formula	space group	case	method	remark	result
HgMnO3	R-3	-	PBEsol	-	maximum atom-resolved spin moment 2.400 Bohr magnetons
BaYb2NiO5	-	(100) film, about 7 Å thick, with Pt for the outermost Ni	HSE06	4f moments left out	maximum atom-resolved spin moment 1.612 Bohr magnetons
VMnTlCl6	P312, No. 149	(11-20) surface plane, 12.6 Å thick film	r2SCAN	-	maximum atom-resolved spin moment 4.556 Bohr magnetons
TaSrNO2	P4mm, No. 99	V_Sr^{0}, cell size N_atoms = 30	r2SCAN	-	maximum atom-resolved spin moment 0.261 Bohr magnetons
MnCs2F2Cl4	I4/mmm, No. 139	-	optPBE-vdW	-	maximum atom-resolved spin moment 2.792 Bohr magnetons
Pd6Pt6S23Cl	Cm, No. 8	-	PBEsol	doubtful	maximum atom-resolved spin moment 0.000 Bohr magnetons
tin monoselenide	-	Ga_Sn in a sheet, 1 out of 18	N12-SX	-	maximum atom-resolved spin moment 0.214 Bohr magnetons
Ra2AsI	R-3m, No. 166	I_i^{0}, cell size N_atoms = 28	r2SCAN+D3(BJ)	doubtful: differences from other cells or methods may come from unequal k-meshes, smearings or other settings	maximum atom-resolved spin moment 0.597 Bohr magnetons
IrSr3O6	P21/c, No. 14	-	r2SCAN+D3(BJ)-ATM	not the ground state	maximum atom-resolved spin moment 1.391 Bohr magnetons
YH6Cu3O6Cl3	P-3m1, No. 164	Se_Cl (14-fold site), 1 out of 6	r2SCAN	not the ground state	maximum atom-resolved spin moment 0.705 Bohr magnetons
Ni2P2O7	C2/m	(110) surface, 9.9 Å film	r2SCAN	not the ground state	maximum atom-resolved spin moment 1.733 Bohr magnetons
LiMnF4	P21/c	(110) surface, 8.5 Å film	r2SCAN+rVV10	-	maximum atom-resolved spin moment 3.433 Bohr magnetons
YRuO3	Pnma	(001) surface, 5.1 Å film	r2SCAN	doubtful	maximum atom-resolved spin moment 1.818 Bohr magnetons
FeRaLiF6	P312, No. 149	-	PBEsol+SOC	-	maximum atom-resolved spin moment 4.140 Bohr magnetons; maximum absolute local orbital moment 0.013 Bohr magnetons
CrWN2	Cm	-	HSE06	-	maximum atom-resolved spin moment 3.180 Bohr magnetons
wolframite-type magnesium tungstate	P2/c, No. 13	Mn_Mg, 1 out of 4	r2SCAN	doubtful: differences from other cells or methods may come from unequal k-meshes, smearings or other settings	maximum atom-resolved spin moment 4.237 Bohr magnetons